Simulation summary

ordered Hf0.25Ti0.75Nb in P-4m2 was studied in DFT-PBEsol, where its density equals 8.19 g/cm³, its energy above competing phases equals 69 meV/atom and its states at Fermi level equals 1.96 per eV per atom.

the titanium manganese boride TiMn3B4 in Pm was studied in DFT (r2SCAN), where its shear modulus equals 174 GPa and its Young's modulus equals 391 GPa.

In2Ga2TeSe3Cl4 in P1 was studied in r2SCAN with the gap of HSE06, with independent particles, where its film's extinction coefficient k at 193 nm equals 1.25 and its film's refractive index n at 193 nm equals 2.31.

AcSbO3 in R3c was studied in DFT (r2SCAN), where its bulk modulus equals 24 GPa.